Calculated properties

* gaseous InBr3(C2H4)⁺, doublet, cation of: tribromo(ethylene)indium: ωB97X-D3(BJ) ZPE correction 1.521 eV
* gaseous Sn(NEtMe)⁺, singlet, cation of: (ethylmethylamido)tin: ωB97X-D3(BJ) ZPE correction 3.009 eV
* gaseous V(O)Me2⁻, triplet, anion of: dimethyloxovanadium: ωB97X-D3(BJ) ZPE correction 1.901 eV
* gaseous In(O2CH)3⁺, doublet, rearranged, cation of: tris(formato)indium: ωB97X-D3(BJ) ZPE correction 1.907 eV
* gaseous W(NtBu)2(NMe2)⁺, singlet, cation of: bis(tert-butylimido)(dimethylamido)tungsten: ωB97X-D3(BJ) ZPE correction 9.231 eV
* gaseous WCp⁻, triplet, anion of: (cyclopentadienyl)tungsten: ωB97X-D3(BJ) (remark: a ground state's spin is unsure) ZPE correction 2.218 eV
* gaseous Ru(MeCp)2⁺, doublet, cation of: bis(methylcyclopentadienyl)ruthenium: ωB97X-D3(BJ) ZPE correction 6.184 eV
* gaseous Co(O2CH)⁺, quartet, cation of: (formato)cobalt: ωB97X-D3(BJ) ZPE correction 0.650 eV, lowest harmonic vibrational frequency 355 cm⁻¹, highest harmonic frequency 3175 cm⁻¹
* gaseous CH3Br⁺, doublet, cation of: bromomethane: ωB97X-D3(BJ) ZPE correction 0.946 eV, lowest harmonic vibrational frequency 540 cm⁻¹, highest harmonic frequency 3157 cm⁻¹
* gaseous HCOOH, name: formic acid: ωB97X-D3(BJ) ZPE correction 0.929 eV, lowest harmonic vibrational frequency 636 cm⁻¹, highest harmonic frequency 3778 cm⁻¹
* gaseous Sn(NEtMe)4⁺, doublet, cation of: tetrakis(ethylmethylamido)tin: ωB97X-D3(BJ) ZPE correction 12.109 eV
* gaseous SO2F2⁺, doublet, cation of: sulfuryl fluoride: ωB97X-D3(BJ) ZPE correction 0.370 eV, lowest harmonic vibrational frequency 160 cm⁻¹, highest harmonic frequency 1334 cm⁻¹
* gaseous GeH3⁻, singlet, anion of: germyl radical: ωB97X-D3(BJ) ZPE correction 0.499 eV
* gaseous SiF3(NMe2)⁺, doublet, cation of: (dimethylamino)trifluorosilane: ωB97X-D3(BJ) ZPE correction 2.477 eV
* gaseous TeF2⁺, doublet, cation of: tellurium difluoride: ωB97X-D3(BJ) ZPE correction 0.108 eV
* gaseous IrOI2⁻, triplet, anion of: diiodooxoiridium: ωB97X-D3(BJ) ZPE correction 0.098 eV